First-principles data

formula  symmetry  case  theory  remark  defect formation energy [eV]
tetragonal FeVMg₆O₈  P4/mmm  neutral vanadium on the Mg site (site 1 of 3), 32-atom cell, from the pure elements  optB86b-vdW  doubtful: it includes the strain energy of another functional's geometry  2.54
Pd2SnTe3Se3  Cm  neutral Te vacancy (5-fold site), 27-atom cell, from the pure elements  r2SCAN  doubtful: it includes the strain energy of another functional's geometry  0.27
monoclinic HgCd₅S₃Se₃  Cm  neutral Hg on the Cd site (site 2 of 5), 36-atom cell, from the pure elements  PBEsol  -  0.87
Sc6ReO12  R-3  neutral O vacancy (4-fold site), 38-atom cell, from the pure elements  SevenNet-0 (machine-learned potential)  -  3.88
cubic NiWTi₂  Fm3̄m  neutral Ti on the Ni site, 32-atom cell, from the pure elements  r2SCAN  -  0.79
monoclinic Ti₃C₂O  C2/m  neutral Ti vacancy (site 2 of 2), 36-atom cell, from the pure elements  r2SCAN  -  4.84
monoclinic Ti₃SiO₈  Pm  neutral O vacancy (site 5 of 8), 24-atom cell, from the pure elements  r2SCAN  doubtful: it includes the strain energy of another functional's geometry  5.58
monoclinic Sn₂Ti₅  C2/m  neutral Sn vacancy, 28-atom cell, Sn-rich  PBEsol  -  3.51
tetragonal InHfMg₂  P4/mmm  neutral In on the Mg site, 32-atom cell, from the pure elements  HSE06  doubtful: it includes the strain energy of another functional's geometry  -0.49
cubic Al₄NbZr  F4̄3m  neutral Al vacancy, 24-atom cell, from the pure elements  r2SCAN  -  0.95
triclinic IrLi₃O₄  P1̄  neutral O vacancy (next to 1 Ir and 5 Li), 32-atom cell, from the pure elements  r2SCAN  -  3.62
tetragonal Au₂BaO₂  I4₁/amd  neutral Ba self-interstitial, 30-atom cell, from the pure elements  HSE06  doubtful: two programs disagree under PBEsol  -0.20
tetragonal CuMoTi  P4/nmm  neutral Mo on the Cu site, 24-atom cell, from the pure elements  PET-OMAD-S (machine-learned potential)  -  1.06
orthorhombic GaInPSb  I2₁2₁2₁  neutral Sb on the P site, 32-atom cell, from the pure elements  r2SCAN  -  0.59
triclinic La₆GeAs₃S₂  P1̄  neutral Ge self-interstitial, 36-atom cell, from the pure elements  LDA  doubtful: it includes the strain energy of another functional's geometry  0.95
monoclinic MoW₂ZrS₈  Cm  neutral W vacancy, 24-atom cell, from the pure elements  rVV10  doubtful: it relaxed to a cell whose proportions differ from the given one's by over 8%  5.11